Simulation summary

- clean copper (111) surface, reaction Ru(EtCp)2 → C14H17Ru* + H* (by C-H scission; Ru(EtCp)2 = bis(ethylcyclopentadienyl)ruthenium) at a full inhibitor layer of acetylacetone (enol) (bound by Hacac → C5H7O2* + ½ H2; 2.7 per nm²), less one molecule per cell,, 1.48 nm² surface unit cell: r2SCAN+rVV10 (remark: the inhibitors move aside, over an unknown barrier) length of the reacting C–H bond in the transition-state structure 1.69 angstrom, length of the reacting H–Cu bond in the transition-state structure 1.65 angstrom, length of the reacting C–Cu bond in the transition-state structure 2.06 angstrom
- gas-phase abstraction from ZrF4 by atomic hydrogen to form ZrF3 and HF: ωB97X-D3(BJ) first reactant's reacting Zr–F bond length 1.90 angstrom, Mayer bond order (MBO) of the reactive Zr–F bond in the first reactant 0.92, Hirshfeld stockholder charge of the first reactant's zirconium atom 1.06 e
- orthorhombic NiBi3 [Pnma, no. 62], r2SCAN-optimized geometry with lattice parameters b < a < c: r2SCAN with spin–orbit coupling (remark: without dispersion, so weakly bound layers or chains may lie too far apart) ballistic conductance per unit area across the (001) plane 0.166 ×10¹⁵ S/m², ballistic conductance per unit area across the (100) plane 0.150 ×10¹⁵ S/m², ballistic conductance per unit area across the (010) plane 0.390 ×10¹⁵ S/m², ballistic conductance per unit area across the (110) plane 0.362 ×10¹⁵ S/m², ballistic conductance per unit area across the (101) plane 0.160 ×10¹⁵ S/m², ballistic conductance per unit area across the (011) plane 0.373 ×10¹⁵ S/m²
- amorphous InGaZnO4 (cooled at 3 K/ps), Zn atom (neighbours O at 1.88, 1.91, 1.92 and 2.07 Å; nearest metal Zn at 2.89 Å; 2.64 Å from the defect) at an O vacancy (charge +1; the missing O was bonded to 1 In, 1 Ga and 2 Zn; nearest metals In at 1.7 Å, Ga at 2.0 Å, Zn at 2.3 Å, Zn at 2.6 Å and Ga at 3.5 Å): HSE06 on r2SCAN geometries (remark: not checked against measurements; a learned potential made the glass; the isotropic part lacks core polarization; this form is never the stable one in HSE06) contact hyperfine coupling to the Zn-67 nucleus -6.2 MHz, ⁶⁷Zn hyperfine coupling Axx (smallest-magnitude principal value) -5.3 MHz, intermediate-magnitude principal component of the zinc-67 hyperfine interaction -6.0 MHz, largest-magnitude ⁶⁷Zn A-tensor principal component -7.2 MHz